tetragonal Ru₂CoPdSi₈ (ruthenium cobalt palladium silicide) (space group P4mm, tetragonal) | PBE | near-Fermi-level density of states (DOS, window half-width ≈ 0.4 eV): 0.433 states/eV per atom
trigonal WMoAl₁₀ intermetallic (space group P312, trigonal), under biaxial strain of +1% in the (101̄0) plane | PBE | near-Fermi-level density of states (DOS, window half-width ≈ 0.4 eV): 0.198 states/eV per atom | energy difference ΔE with respect to the unstrained lattice: 2.619 meV atom⁻¹ | mean biaxial stress (tension positive): 2.707 GPa
orthorhombic Ta₂WMoSi₈ (tantalum tungsten molybdenum silicide) (space group Cmm2, orthorhombic) | SCAN | near-Fermi-level density of states (DOS, window half-width ≈ 0.4 eV): 0.237 states/eV per atom
hexagonal HfTaNb₂N₄ (hafnium tantalum niobium nitride) (space group P6̄m2, hexagonal), P6̄m2 configuration, 40% heteroatomic pairs | PBE+rVV10L | near-Fermi-level density of states (DOS, window half-width ≈ 0.4 eV): 0.247 states/eV per atom
trigonal NbWMo₂Se₈ (niobium tungsten molybdenum selenide) (space group P3m1, trigonal), P = 8 GPa | PBE+D3(BJ) | near-Fermi-level density of states (DOS, window half-width ≈ 0.4 eV): 0.214 states/eV per atom
orthorhombic Sn₂CuO₃ (tin copper oxide) (space group Cmm2, orthorhombic) | r²SCAN | near-Fermi-level density of states (DOS, window half-width ≈ 0.4 eV): 0.238 states/eV per atom
Cu2Cd (space group P63/mmc), +2% uniaxial strain along [11-20] | PBEsol | near-Fermi-level density of states (DOS, window half-width ≈ 0.4 eV): 0.355 states/eV per atom | energy difference ΔE with respect to the unstrained lattice: 1.758 meV atom⁻¹ | σ (uniaxial, tension positive): 2.128 GPa
Zr6GaAl5 (space group C2/m) | r²SCAN | near-Fermi-level density of states (DOS, window half-width ≈ 0.4 eV): 0.646 states/eV per atom